Relaxed structures from a DFT study of these cases:
- an N dangling bond (backed by two Al and one Ga) with added F near the interface of Si3N4 on the polar faces of Al0.25Ga0.75N
- an N dangling bond (backed by two Al and one Ga) near the interface of Si3N4 on the polar faces of Al0.25Ga0.75N

They can include metastable forms and reference structures, such as a clean host or a free molecule. Learned potentials proposed many of the starting structures, and made any amorphous part.

A periodic cell (Al20FGa55H20N146Si50, net moment 2 μB), relaxed in r2SCAN:
292
Lattice="11.4786 0 0 -0.4415 11.4701 0 -0.3003 -0.2072 23.7841" pbc="T T T"
H 7.229 10.323 0.019
N 10.2 1.207 0.48
N 0.043 6.636 0.538
N 9.169 4.413 0.684
N 6.985 1.987 0.785
N 3.841 2.726 0.841
N 0.736 3.547 0.846
N 6.087 5.032 0.765
N 2.198 8.844 0.797
N 4.299 11.082 0.781
N 3.104 5.798 0.945
N 8.296 7.367 0.914
N 5.257 8.041 0.911
Al 0.839 10.167 0.935
N 10.511 9.673 1.004
N 7.447 10.428 1
N 1.661 0.515 1.125
Ga 8.73 2.513 1.245
Ga 10.129 7.846 1.319
Al 9.22 10.981 1.306
Ga 6.539 0.285 1.43
Al 0.325 1.77 1.4
Ga 5.698 3.208 1.403
Ga 10.94 4.901 1.403
Ga 7.828 5.578 1.446
Al 4.763 6.273 1.449
Ga 1.794 7.044 1.378
Ga 3.467 0.934 1.492
Ga 2.576 4.103 1.464
Ga 6.993 8.634 1.544
Ga 3.916 9.323 1.504
N 0.874 10.115 3.228
N 9.203 10.96 3.233
N 0.349 1.765 3.286
N 8.785 2.527 3.253
N 10.961 4.852 3.315
N 10.098 7.838 3.293
N 6.521 0.216 3.374
N 3.493 0.967 3.407
N 5.659 3.33 3.36
N 2.572 4.063 3.409
N 7.82 5.555 3.369
N 4.821 6.335 3.371
N 1.732 7.12 3.367
N 3.903 9.329 3.422
N 6.946 8.619 3.452
Ga 1.675 0.429 3.916
Ga 6.993 2.022 3.938
Al 3.038 5.842 3.927
Ga 10.572 9.671 3.856
Ga 10.08 1.247 3.952
Ga 3.902 2.774 4.005
Ga 0.802 3.535 3.979
Ga 9.197 4.298 3.955
Al 6.085 5.067 3.978
Ga -0.035 6.619 3.992
Ga 8.332 7.352 3.979
Al 5.215 8.083 4.016
Al 2.121 8.885 3.951
Ga 7.449 10.438 3.974
Ga 4.348 11.142 4.047
N 2.994 5.85 5.85
N 10.537 9.661 5.842
N 1.689 0.468 5.887
N 10.092 1.235 5.898
N 6.983 1.963 5.905
N 3.891 2.759 5.939
N 0.77 3.551 5.926
N 9.248 4.306 5.903
N 6.102 5.048 5.861
N -0.034 6.564 5.941
N 8.331 7.366 5.914
N 5.186 8.134 5.894
N 2.155 8.864 5.871
N 7.416 10.461 5.923
N 4.365 11.135 5.99
Al 6.545 0.218 6.538
Ga 8.756 2.506 6.519
Ga 5.667 3.266 6.542
Ga 2.564 4.061 6.531
Al 10.977 4.81 6.526
Ga 7.87 5.565 6.501
Ga 4.769 6.325 6.521
Al 1.717 7.108 6.483
Ga 10.112 7.889 6.517
Ga 6.971 8.648 6.507
Al 3.882 9.369 6.518
Ga 0.823 10.148 6.537
Ga 9.214 10.913 6.531
Ga 3.447 0.969 6.567
Ga 0.381 1.742 6.56
N 6.532 0.218 8.438
N 10.987 4.794 8.42
N 7.822 5.556 8.435
N 1.722 7.102 8.375
N 6.939 8.628 8.449
N 3.915 9.331 8.409
N 3.417 1.004 8.527
N 0.413 1.703 8.529
N 8.752 2.504 8.458
N 5.626 3.287 8.496
N 2.606 4.01 8.488
N 4.822 6.318 8.478
N 10.102 7.917 8.463
N 0.841 10.195 8.514
N 9.209 10.915 8.486
Ga 9.195 4.315 9.032
Ga -0.043 6.609 9.023
Ga 8.313 7.364 9.013
Al 5.215 8.094 9.03
Ga 10.083 1.235 9.109
Ga 6.975 2 9.098
Al 3.893 2.759 9.108
Ga 0.836 3.52 9.136
Al 6.102 5.036 9.055
Ga 3.014 5.82 9.092
Ga 2.147 8.862 9.112
Ga 7.425 10.41 9.084
Ga 4.304 11.135 9.067
Al 1.712 0.454 9.169
Ga 10.555 9.695 9.188
N 6.122 5.001 10.947
N -0.023 6.643 10.946
N 8.339 7.381 10.922
N 5.204 8.087 10.917
N 3.897 2.765 11.006
N 9.189 4.312 10.953
N 2.958 5.842 11.039
N 7.426 10.411 11.045
N 4.257 11.049 11.007
N 1.681 0.453 11.093
N 10.063 1.294 11.053
N 7.033 1.98 11.067
N 0.812 3.494 11.134
N 2.173 8.806 11.079
N 10.553 9.754 11.208
Ga 10.961 4.867 11.526
Ga 6.459 0.166 11.593
Al 8.781 2.577 11.58
Ga 5.664 3.229 11.637
Ga 7.855 5.62 11.583
Ga 4.777 6.272 11.56
Ga 10.093 7.901 11.604
Ga 6.977 8.595 11.563
Al 3.921 9.267 11.61
Ga 3.469 0.968 11.714
Al 0.346 1.705 11.655
Al 1.663 7.071 11.677
Ga 2.598 4.057 11.787
Ga 9.125 11.024 11.759
Ga 0.938 10.116 11.871
H 0.222 1.505 13.232
H 3.709 1.12 13.291
N 6.087 0.005 13.425
N 8.935 2.941 13.386
N 6.97 8.278 13.449
N 10.786 5.197 13.452
N 8.066 5.765 13.497
N 4.998 6.106 13.457
N 1.386 7.149 13.548
N 9.983 7.813 13.496
N 4.05 8.69 13.558
N 5.569 3.139 13.731
N 2.946 4.271 13.662
N 9.015 -0.008 13.803
N 1.569 9.829 13.816
H 6.541 3.39 13.947
H -0.023 4.53 13.871
Si 9.14 4.561 13.935
Si 8.385 7.41 14.006
Si 5.48 7.616 14.046
H 4.252 9.624 13.953
Si -0.222 6.836 14.116
Si 4.548 4.653 14.218
H 0.436 2.647 14.295
Si 2.375 8.339 14.32
H 9.316 10.967 14.355
Si 5.599 1.339 14.454
Si 6.95 11.178 14.487
Si 8.832 1.717 14.566
N 0.543 3.386 15.003
N 7.254 1.38 15.148
Si 2.165 3.894 15.124
Si 0.89 10.6 15.11
N 1.518 0.802 15.38
N 10.664 10.643 15.527
N 9.195 4.316 15.604
N 3.361 2.733 15.714
N 8.45 7.844 15.713
N 4.651 0.461 15.774
N 10.087 1.832 15.767
N 5.677 7.65 15.757
N 6.581 10.171 15.791
N -0.393 6.78 15.867
Si 10.609 3.452 16.029
N 4.7 4.831 15.951
N 2.797 8.04 16.009
Si -0.111 0.802 16.137
Si 3.013 1.173 16.15
H 9.033 5.107 16.212
N 1.942 5.248 16.251
Si 7.025 8.581 16.299
Si 9.793 7.57 16.744
Si 4.529 3.34 16.846
Si 4.359 7.924 16.751
N 1.275 10.015 16.752
Si 5.259 10.859 16.781
H 6.419 2.066 16.934
Si 0.491 5.746 17.008
Si 3.433 5.388 17.06
Si -0.376 10.191 17.149
N 4.236 9.571 17.388
N 11.068 4.199 17.473
Si 2.499 9.161 17.463
N 5.691 2.365 17.589
H 6.803 6.034 17.698
N 2.584 1.345 17.799
N 10.28 8.905 17.773
N -0.158 0.308 17.856
N 9.391 6.423 17.943
N 6.842 0.115 18.034
N 4.047 6.696 17.956
N 7.072 8.758 18.013
N 3.481 3.997 18.062
H 2.029 0.606 18.204
N 0.596 6.743 18.444
H 8.761 2.121 18.473
Si 7.922 5.982 18.652
Si 7.359 10.353 18.738
Si 2.662 2.723 18.806
Si 10.057 3.873 18.913
Si 5.911 1.273 19.016
N 9.639 2.191 18.983
N 8.35 4.419 19.202
Si 10.56 6.504 19.23
N 2.112 8.841 19.198
Si 10.36 0.665 19.282
N 8.962 10.659 19.355
Si 10.092 9.281 19.468
Si 6.495 8.114 19.578
Si 4.263 6.274 19.679
N 4.98 -0.064 19.82
Si 1.596 7.267 19.796
N 1.299 3.014 19.856
N 10.926 4.968 19.936
N 3.807 2.293 19.989
N 5.416 4.898 20.025
N 2.553 5.854 20.131
N 7.491 6.85 20.108
N 4.888 7.915 20.132
N 6.395 2.472 20.241
N 9.886 7.765 20.171
N 6.634 9.744 20.181
Si 7.104 4.04 20.298
N 2.138 0.31 20.378
N -0.036 9.887 20.354
Si 1.121 4.648 20.473
Si 1.697 10.053 20.458
Si 4.888 3.365 20.615
Si 3.768 0.73 20.658
Si 4.777 9.73 20.661
Si 1.112 1.567 20.927
N 10.97 0.933 20.998
H -0.419 10.543 21.038
Si 8.691 7.365 21.327
N 0.699 7.365 21.414
H 0.178 8.244 21.404
N 3.148 9.871 21.526
Si 7.255 10.087 21.781
N 8.364 0.275 22.025
N 7.34 4.321 22.04
N 0.774 4.822 22.189
N 9.546 6.024 22.22
N 8.176 8.724 22.192
H 7.557 0.826 22.34
N 4.06 0.935 22.343
N 4.497 3.645 22.273
N 5.529 10.146 22.273
Si 9.806 1.247 22.36
N 1.638 2.252 22.442
N 10.097 3.033 22.387
H 5.457 6.143 22.394
Si -0.161 6.244 22.5
Si 8.95 4.406 22.69
Si 5.756 4.754 22.794
Si 4.043 10.818 22.808
Si 3.421 2.409 22.903
Si 0.352 3.35 22.902
F 0.502 10.193 22.972
H 2.031 8.551 23.568
H 7.935 7.33 23.688
H 4.984 7.897 23.674

A periodic cell (Al20FGa55H20N146Si50), relaxed in r2SCAN:
292
Lattice="11.4786 0 0 -0.4415 11.4701 0 -0.3003 -0.2072 23.7841" pbc="T T T"
H 7.26 10.331 0.013
N 10.204 1.205 0.469
N 0.045 6.639 0.531
N 9.175 4.413 0.675
N 6.992 1.989 0.778
N 3.834 2.726 0.83
N 0.75 3.528 0.834
N 6.091 5.035 0.76
N 2.132 8.91 0.849
N 4.304 11.088 0.775
N 3.103 5.815 0.941
N 8.308 7.379 0.908
N 5.251 8.05 0.902
N 10.596 9.693 0.908
N 1.649 0.43 0.965
N 7.465 10.431 0.996
Ga 8.743 2.509 1.236
Ga 10.143 7.829 1.318
Al 9.232 11.003 1.291
Ga 6.533 0.288 1.417
Ga 3.373 0.911 1.441
Al 0.41 1.686 1.355
Ga 5.691 3.199 1.39
Ga 10.953 4.875 1.393
Ga 7.836 5.58 1.434
Al 4.767 6.277 1.442
Ga 1.795 7.059 1.368
Ga 2.58 4.107 1.45
Ga 6.994 8.639 1.535
Ga 3.914 9.337 1.492
Al 0.894 10.21 1.463
N 8.796 2.521 3.246
N 9.238 10.94 3.211
N 0.363 1.765 3.271
N 5.668 3.331 3.35
N 10.969 4.856 3.305
N 10.11 7.854 3.28
N 6.534 0.214 3.365
N 3.503 0.967 3.387
N 2.58 4.065 3.399
N 7.831 5.556 3.359
N 4.83 6.337 3.365
N 1.742 7.122 3.367
N 6.955 8.621 3.444
N 3.907 9.328 3.418
N 0.881 10.09 3.353
Ga 1.696 0.466 3.929
Ga 10.104 1.249 3.935
Ga 7.002 2.022 3.925
Ga 9.206 4.294 3.945
Al 3.048 5.837 3.92
Ga 10.557 9.658 3.929
Ga 3.91 2.767 3.986
Ga 0.809 3.529 3.963
Al 6.093 5.065 3.967
Ga -0.025 6.617 3.986
Ga 8.338 7.351 3.969
Al 5.224 8.085 4.01
Al 2.152 8.86 4.005
Ga 7.462 10.44 3.961
Ga 4.352 11.151 4.034
N 3.004 5.851 5.846
N 1.7 0.471 5.897
N 10.102 1.232 5.887
N 6.992 1.964 5.896
N 3.901 2.759 5.928
N 0.779 3.552 5.917
N 9.257 4.306 5.895
N 6.112 5.05 5.853
N -0.026 6.566 5.937
N 8.342 7.367 5.905
N 5.198 8.136 5.889
N 2.173 8.857 5.902
N 10.541 9.659 5.877
N 7.429 10.462 5.913
N 4.375 11.136 5.984
Al 6.554 0.22 6.528
Ga 8.766 2.505 6.508
Ga 5.675 3.267 6.531
Ga 2.574 4.059 6.522
Al 10.987 4.809 6.519
Ga 7.879 5.564 6.492
Ga 4.779 6.326 6.515
Al 1.727 7.1 6.492
Ga 10.119 7.88 6.529
Ga 6.983 8.65 6.5
Al 3.901 9.372 6.525
Ga 0.838 10.153 6.548
Ga 9.216 10.922 6.54
Ga 3.461 0.973 6.564
Ga 0.389 1.746 6.558
N 6.542 0.221 8.431
N 8.762 2.507 8.45
N 10.995 4.796 8.414
N 7.831 5.559 8.428
N 1.73 7.101 8.38
N 6.95 8.631 8.443
N 3.927 9.334 8.412
N 3.427 1.007 8.525
N 0.421 1.706 8.527
N 5.635 3.289 8.488
N 2.615 4.012 8.482
N 4.832 6.321 8.473
N 10.111 7.917 8.47
N 0.851 10.197 8.52
N 9.216 10.92 8.49
Ga 9.203 4.317 9.026
Al 6.111 5.038 9.048
Ga -0.035 6.608 9.026
Ga 8.319 7.365 9.012
Al 5.226 8.095 9.028
Ga 10.091 1.241 9.108
Ga 6.985 2.003 9.09
Al 3.903 2.763 9.102
Ga 0.845 3.523 9.132
Ga 3.025 5.819 9.089
Ga 2.158 8.862 9.112
Ga 7.432 10.413 9.082
Ga 4.314 11.14 9.064
Al 1.722 0.459 9.168
Ga 10.563 9.698 9.189
N 9.196 4.317 10.948
N 6.131 5.006 10.941
N -0.016 6.646 10.947
N 8.345 7.386 10.92
N 5.212 8.091 10.913
N 3.905 2.77 11.001
N 2.967 5.846 11.036
N 7.433 10.415 11.043
N 4.265 11.054 11.003
N 1.69 0.458 11.092
N 10.07 1.299 11.052
N 7.041 1.985 11.06
N 0.819 3.499 11.13
N 2.181 8.81 11.078
N 10.56 9.759 11.207
Ga 10.968 4.871 11.525
Ga 6.466 0.172 11.588
Al 8.788 2.583 11.577
Ga 5.672 3.234 11.63
Ga 7.862 5.625 11.58
Ga 4.785 6.276 11.555
Ga 10.1 7.905 11.601
Ga 6.984 8.6 11.561
Al 3.93 9.272 11.605
Ga 3.478 0.973 11.71
Al 0.353 1.711 11.653
Al 1.671 7.075 11.675
Ga 2.605 4.062 11.782
Ga 9.132 11.029 11.756
Ga 0.945 10.121 11.868
H 0.228 1.51 13.229
H 3.722 1.13 13.287
N 6.091 0.012 13.419
N 8.94 2.948 13.383
N 6.977 8.286 13.446
N 10.791 5.204 13.45
N 8.072 5.774 13.495
N 5.005 6.113 13.451
N 1.391 7.155 13.545
N 9.99 7.821 13.493
N 4.055 8.697 13.553
N 5.573 3.147 13.725
N 2.949 4.281 13.656
N 9.019 0 13.8
N 1.572 9.835 13.812
H 6.545 3.398 13.943
H -0.019 4.538 13.87
Si 9.145 4.569 13.932
H 4.258 9.631 13.949
Si 8.392 7.419 14.004
Si 5.486 7.623 14.041
Si -0.216 6.845 14.114
Si 4.551 4.661 14.21
H 0.441 2.652 14.293
Si 2.38 8.347 14.314
Si 5.601 1.346 14.445
H 9.318 10.975 14.353
Si 6.954 11.186 14.482
Si 8.835 1.725 14.563
N 0.547 3.392 15
N 7.257 1.388 15.142
Si 2.167 3.903 15.118
Si 0.89 10.606 15.107
N 1.519 0.808 15.374
N 10.664 10.649 15.528
N 9.198 4.322 15.6
N 3.364 2.742 15.705
N 8.458 7.859 15.71
N 4.653 0.467 15.766
N 10.09 1.839 15.766
N 5.683 7.658 15.752
N 6.584 10.18 15.785
N 4.702 4.84 15.942
N -0.389 6.794 15.866
Si 10.612 3.46 16.025
N 2.802 8.048 16.003
Si -0.108 0.808 16.135
Si 3.017 1.181 16.14
H 9.039 5.116 16.206
N 1.942 5.258 16.245
Si 7.03 8.591 16.294
Si 9.799 7.585 16.746
Si 4.366 7.931 16.745
N 1.277 10.022 16.746
Si 4.532 3.349 16.837
Si 5.262 10.867 16.774
H 6.419 2.072 16.925
Si 0.491 5.755 17.006
Si 3.436 5.398 17.051
Si -0.373 10.198 17.149
Si 2.503 9.167 17.449
N 4.239 9.579 17.381
N 11.068 4.21 17.467
N 5.691 2.371 17.58
H 6.81 6.032 17.662
N 2.587 1.355 17.788
N 10.29 8.916 17.788
N -0.153 0.315 17.858
N 9.393 6.434 17.938
N 4.049 6.704 17.95
N 6.845 0.124 18.028
N 7.074 8.768 18.006
N 3.485 4.008 18.052
H 2.027 0.62 18.191
N 0.593 6.751 18.443
H 8.748 2.135 18.489
Si 7.918 5.984 18.63
Si 7.361 10.361 18.734
Si 2.66 2.737 18.791
Si 10.055 3.885 18.905
Si 5.91 1.279 19.007
N 9.638 2.203 18.977
N 8.346 4.423 19.186
Si 10.554 6.517 19.23
N 2.106 8.85 19.183
Si 10.356 0.68 19.276
N 8.967 10.67 19.358
Si 10.096 9.294 19.488
Si 6.491 8.123 19.571
Si 4.264 6.28 19.673
N 4.968 -0.057 19.808
N 1.285 3.03 19.82
Si 1.596 7.271 19.79
N 10.918 4.98 19.931
N 3.796 2.31 19.984
N 5.416 4.904 20.015
N 2.555 5.861 20.124
N 7.482 6.847 20.081
N 4.883 7.925 20.126
N 6.39 2.479 20.23
N 9.874 7.776 20.177
N 6.624 9.756 20.168
Si 7.102 4.048 20.287
N 2.133 0.323 20.362
N -0.032 9.891 20.416
Si 1.707 10.067 20.424
Si 1.114 4.657 20.465
Si 3.764 0.747 20.649
Si 4.886 3.374 20.61
Si 4.767 9.739 20.653
Si 1.116 1.597 20.906
N 10.979 0.935 20.993
H -0.404 10.663 20.981
Si 8.664 7.359 21.321
N 0.694 7.372 21.402
H 0.159 8.24 21.378
N 3.123 9.881 21.526
Si 7.234 10.072 21.775
N 8.366 0.259 22.023
N 7.343 4.324 22.029
N 0.765 4.834 22.181
N 9.539 6.027 22.213
N 8.097 8.682 22.187
H 7.562 0.81 22.347
N 4.061 0.947 22.329
N 4.503 3.653 22.267
N 5.511 10.152 22.26
Si 9.805 1.244 22.365
N 1.659 2.298 22.394
N 10.101 3.031 22.376
H 5.467 6.148 22.387
Si -0.171 6.252 22.489
Si 8.954 4.403 22.68
Si 5.761 4.758 22.788
Si 4.034 10.832 22.806
Si 3.416 2.42 22.893
Si 0.362 3.353 22.892
F 10.628 9.551 23.241
H 1.884 8.706 23.61
H 7.942 7.359 23.682
H 4.983 7.904 23.665

A periodic cell (Al20FGa55H20N146Si50, charge +1, net moment 1 μB), relaxed in r2SCAN:
292
Lattice="11.4786 0 0 -0.4415 11.4701 0 -0.3003 -0.2072 23.7841" pbc="T T T"
H 7.256 10.319 0.015
N 10.204 1.206 0.467
N 0.046 6.639 0.532
N 9.175 4.413 0.677
N 6.992 1.988 0.777
N 3.834 2.727 0.832
N 0.751 3.528 0.834
N 6.09 5.034 0.764
N 4.302 11.09 0.775
N 3.103 5.814 0.941
N 8.308 7.377 0.913
N 5.251 8.049 0.906
N 2.132 8.908 0.851
N 10.596 9.692 0.908
N 1.649 0.43 0.962
N 7.464 10.429 0.997
Ga 8.741 2.508 1.238
Ga 10.143 7.828 1.322
Al 9.232 11.001 1.29
Ga 6.534 0.287 1.419
Ga 3.37 0.911 1.445
Al 0.411 1.685 1.356
Ga 5.691 3.197 1.395
Ga 10.953 4.874 1.397
Ga 7.836 5.579 1.439
Al 4.765 6.277 1.447
Ga 1.796 7.058 1.372
Ga 2.58 4.107 1.455
Ga 6.993 8.637 1.54
Ga 3.914 9.337 1.494
Al 0.894 10.21 1.463
N 8.795 2.518 3.247
N 9.237 10.937 3.211
N 0.363 1.762 3.273
N 10.969 4.853 3.308
N 10.11 7.85 3.283
N 6.534 0.211 3.367
N 3.502 0.964 3.39
N 5.668 3.327 3.354
N 2.58 4.062 3.403
N 7.83 5.552 3.363
N 4.829 6.334 3.37
N 1.742 7.119 3.371
N 6.954 8.617 3.448
N 3.906 9.326 3.421
N 0.881 10.088 3.354
Ga 1.695 0.463 3.929
Ga 10.103 1.245 3.934
Ga 7.002 2.018 3.927
Ga 9.206 4.29 3.946
Al 3.047 5.834 3.923
Ga 10.557 9.655 3.928
Ga 3.91 2.763 3.989
Ga 0.809 3.525 3.964
Al 6.092 5.062 3.97
Ga -0.025 6.614 3.988
Ga 8.338 7.347 3.97
Al 5.223 8.082 4.012
Al 2.151 8.857 4.006
Ga 7.462 10.437 3.96
Ga 4.352 11.148 4.034
N 1.699 0.466 5.899
N 10.101 1.228 5.888
N 6.992 1.96 5.9
N 3.9 2.754 5.933
N 0.779 3.547 5.922
N 9.256 4.301 5.898
N 6.111 5.045 5.858
N 3.003 5.845 5.851
N -0.026 6.561 5.941
N 8.342 7.361 5.908
N 5.197 8.13 5.893
N 2.172 8.851 5.905
N 10.541 9.654 5.878
N 7.428 10.457 5.915
N 4.374 11.13 5.987
Al 6.553 0.214 6.525
Ga 8.766 2.5 6.505
Ga 5.675 3.261 6.53
Ga 2.573 4.053 6.521
Al 10.986 4.804 6.518
Ga 7.878 5.559 6.491
Ga 4.778 6.321 6.514
Al 1.726 7.095 6.492
Ga 10.118 7.875 6.526
Ga 6.983 8.645 6.497
Al 3.9 9.366 6.524
Ga 0.837 10.147 6.544
Ga 9.215 10.918 6.536
Ga 3.46 0.966 6.562
Ga 0.387 1.74 6.555
N 6.541 0.213 8.432
N 10.994 4.79 8.418
N 7.829 5.553 8.43
N 1.73 7.091 8.386
N 6.948 8.624 8.444
N 3.926 9.327 8.415
N 3.426 1 8.529
N 0.42 1.7 8.53
N 8.762 2.501 8.451
N 5.635 3.282 8.495
N 2.614 4.004 8.49
N 4.828 6.313 8.48
N 10.11 7.91 8.47
N 0.85 10.19 8.521
N 9.216 10.914 8.49
Ga 9.2 4.31 9.021
Al 6.111 5.032 9.044
Ga -0.038 6.602 9.022
Ga 8.318 7.359 9.006
Al 5.225 8.089 9.024
Ga 10.09 1.234 9.105
Ga 6.987 1.995 9.082
Al 3.903 2.752 9.094
Ga 0.84 3.515 9.123
Ga 3.023 5.811 9.086
Ga 2.156 8.856 9.106
Ga 7.433 10.405 9.074
Ga 4.314 11.132 9.058
Al 1.72 0.452 9.165
Ga 10.562 9.691 9.18
N 9.194 4.31 10.947
N 6.13 5 10.946
N -0.018 6.64 10.948
N 8.343 7.379 10.918
N 5.21 8.081 10.915
N 3.907 2.757 11.007
N 7.434 10.407 11.039
N 4.265 11.044 11.004
N 1.688 0.451 11.096
N 10.071 1.294 11.053
N 7.041 1.976 11.061
N 0.82 3.494 11.136
N 2.967 5.83 11.054
N 2.179 8.799 11.079
N 10.559 9.751 11.203
Ga 10.962 4.867 11.519
Ga 4.789 6.271 11.547
Ga 6.47 0.16 11.576
Al 8.788 2.576 11.572
Ga 5.679 3.226 11.609
Ga 7.866 5.62 11.573
Ga 10.096 7.9 11.593
Ga 6.984 8.595 11.553
Al 3.926 9.263 11.598
Ga 3.478 0.952 11.706
Al 0.351 1.704 11.652
Ga 2.608 4.038 11.74
Al 1.665 7.067 11.671
Ga 9.135 11.021 11.744
Ga 0.939 10.111 11.856
H 0.233 1.538 13.236
H 3.724 1.124 13.285
N 6.108 0.002 13.412
N 8.931 2.946 13.382
N 10.773 5.205 13.446
N 6.969 8.283 13.443
N 8.054 5.772 13.496
N 4.985 6.111 13.46
N 9.984 7.817 13.489
N 1.4 7.121 13.554
N 4.048 8.69 13.553
N 5.588 3.14 13.747
N 2.989 4.244 13.695
N 9.033 -0.008 13.796
N 1.556 9.811 13.812
H 6.572 3.378 13.932
H -0.041 4.535 13.862
Si 9.131 4.567 13.931
H 4.249 9.627 13.945
Si 8.386 7.418 14.004
Si 5.48 7.633 14.043
Si -0.228 6.839 14.114
Si 4.62 4.655 14.241
H 0.447 2.676 14.288
Si 2.377 8.336 14.319
H 9.335 10.969 14.346
Si 5.641 1.333 14.433
Si 6.972 11.17 14.475
Si 8.848 1.715 14.554
N 0.534 3.417 15
N 7.273 1.375 15.142
Si 0.886 10.599 15.102
Si 2.123 3.957 15.169
N 1.526 0.808 15.356
N 10.665 10.656 15.527
N 9.183 4.327 15.602
N 4.658 0.506 15.748
N 3.316 2.797 15.726
N 8.454 7.861 15.709
N 10.098 1.846 15.759
N 5.68 7.659 15.752
N 6.581 10.179 15.783
N -0.394 6.801 15.865
Si 10.596 3.471 16.032
N 4.73 4.848 15.961
N 2.802 8.046 16.008
Si -0.106 0.812 16.13
Si 3.023 1.182 16.108
H 9.022 5.124 16.204
N 1.945 5.296 16.262
Si 7.029 8.591 16.299
Si 9.793 7.593 16.749
Si 4.368 7.948 16.748
N 1.277 10.028 16.741
Si 5.27 10.882 16.773
H 6.436 2.081 16.928
Si 4.563 3.372 16.858
Si 0.475 5.776 17.019
Si 3.445 5.423 17.065
Si -0.373 10.205 17.151
N 4.232 9.601 17.364
N 11.071 4.222 17.465
Si 2.499 9.176 17.452
N 5.699 2.373 17.577
H 6.814 6.036 17.661
N 2.594 1.376 17.759
N 10.287 8.924 17.786
N -0.138 0.327 17.855
N 9.395 6.442 17.942
N 6.844 0.133 18.024
N 3.483 4.009 18.036
N 4.063 6.72 17.956
N 7.07 8.774 18.008
H 1.945 0.676 18.1
N 0.588 6.766 18.447
H 8.738 2.145 18.514
Si 7.918 5.99 18.633
Si 7.361 10.369 18.734
Si 2.663 2.737 18.797
Si 10.055 3.893 18.908
Si 5.908 1.28 19.02
N 9.646 2.212 18.966
N 8.349 4.428 19.186
Si 10.551 6.527 19.241
N 2.11 8.857 19.18
Si 10.36 0.69 19.277
N 8.969 10.682 19.348
Si 10.095 9.303 19.49
Si 6.495 8.131 19.579
Si 4.271 6.294 19.688
N 4.971 -0.056 19.805
N 1.294 3.037 19.817
Si 1.596 7.28 19.794
N 10.922 4.986 19.93
N 3.82 2.307 19.959
N 5.412 4.906 20.004
N 2.557 5.867 20.113
N 7.482 6.851 20.083
N 4.885 7.935 20.132
N 6.399 2.484 20.228
N 9.87 7.787 20.18
N 6.628 9.765 20.169
N 2.135 0.337 20.339
Si 7.11 4.053 20.293
N -0.03 9.9 20.409
Si 1.708 10.079 20.417
Si 1.116 4.663 20.47
Si 3.765 0.747 20.647
Si 4.893 3.376 20.614
Si 4.768 9.746 20.659
Si 1.117 1.601 20.906
N 10.981 0.941 20.989
H -0.401 10.668 20.98
Si 8.663 7.365 21.329
N 0.695 7.375 21.399
H 0.164 8.246 21.381
N 3.121 9.896 21.519
Si 7.234 10.081 21.78
N 8.366 0.267 22.02
N 7.342 4.33 22.03
N 0.767 4.838 22.181
N 9.54 6.03 22.212
N 8.092 8.689 22.188
N 4.06 0.954 22.324
N 4.5 3.656 22.264
N 5.509 10.161 22.258
H 7.565 0.816 22.357
Si 9.805 1.248 22.371
N 1.66 2.303 22.39
N 10.103 3.036 22.374
H 5.463 6.146 22.385
Si -0.17 6.255 22.495
Si 8.955 4.406 22.685
Si 5.76 4.759 22.796
Si 4.033 10.84 22.809
Si 3.415 2.423 22.898
Si 0.362 3.356 22.894
F 10.628 9.543 23.241
H 1.882 8.704 23.613
H 7.94 7.352 23.687
H 4.983 7.901 23.669
